crystal; space group; system; experiment; method; remark; surface energy [J m-2]
BaZrFe4P4; C2/m; (0 1 0) slab, 5.7 Å film; -; PBE; doubtful; 1.3
copper; Fm-3m; (1 1 0) slab, 7.5 Å film; Cu (fcc, Fm-3m): mean surface energy = 1.7 J/m²; EAM (force field); -; 1.5
WMoSi4; C2/m; (100) surface, 7.8 Å film; -; PET-MAD-S 1.6 (machine-learned potential); -; 2.1
InSb; Pmmn; (010) surface, 12.2 Å film; -; PET-MAD-S 1.6 (machine-learned potential); doubtful; 0.3
PtPd3Ni2Si3; Amm2; (010) surface, 15.8 Å film; -; MACE-MPA-0 (machine-learned potential); -; 1.7
In3Ga2P2As3; R3m; (11-20) slab, 8.2 Å film; -; PBEsol; -; 0.6
MgCdSe2; Pmn21; (110) surface, 7.6 Å film; -; PBEsol+D3(BJ); doubtful: it includes the strain energy of another functional's geometry; 1.0
Mg3Zn2CdO6; P31m; (10-10) slab, 10.0 Å film; -; r2SCAN; -; 1.3
gold sesquioxide; Fdd2; (0 1 0) slab, 9.7 Å film; -; PBEsol; doubtful: it includes the strain energy of another functional's geometry; 1.5
bromellite (beryllium monoxide); -; (10-10) slab, 7.0 Å film; -; LDA; doubtful: it includes the strain energy of another functional's geometry; 2.1
Cu2Al3; P-3m1; (0001) slab, 10.1 Å film; -; PBEsol+D3(BJ); doubtful: it includes the strain energy of another functional's geometry; 1.9
Rb3Bi; P63/mmc; (0001) slab, 17.4 Å film; -; optB86b-vdW; doubtful: it includes the strain energy of another functional's geometry; 0.2
orthorhombic osmium diboride; -; (1 0 0) slab, 8.6 Å film; -; r²SCAN+rVV10; doubtful: it includes the strain energy of another functional's geometry; 2.9
Ba3Al3SiGe2; R32; (10-10) slab, 8.7 Å film; -; r²SCAN+D3(BJ); doubtful: it includes the strain energy of another functional's geometry; 0.9
rutile CrO2; P42/mnm; (001) surface, 7.2 Å film; -; PET-OMat-S (machine-learned potential); -; 1.3
BaAg2TiS4; I222; (0 1 0) slab, 10.5 Å film; -; PET-OMat-S (machine-learned potential); -; 0.2
Mn2Fe2Co; Cm; (010) surface, 3.6 Å film; -; MEAM (force field); -; 2.0
KMgSb; P63mc; (10-10) slab, 8.3 Å film; -; r2SCAN; doubtful: it includes the strain energy of another functional's geometry; 0.4
B20 PtGa; -; (1 1 0) slab, 10.4 Å film; -; PBEsol; -; 1.4
PdNi2; C2/c; (0 0 1) slab, 6.3 Å film; -; vdW-DF; doubtful: it includes the strain energy of another functional's geometry; 1.5
orthorhombic nickel monogermanide; -; (0 1 0) slab, 8.7 Å film; -; r2SCAN; doubtful: it includes the strain energy of another functional's geometry; 1.6
HfZrN2; P-6m2; (11-20) slab, 6.3 Å film; -; PBEsol; -; 2.8
In2PAs; Pmn21; (1 0 0) slab, 6.4 Å film; -; PBE; -; 0.6
MoPb2; P6422; (0001) slab, 7.6 Å film; -; EAM (force field); -; -0.1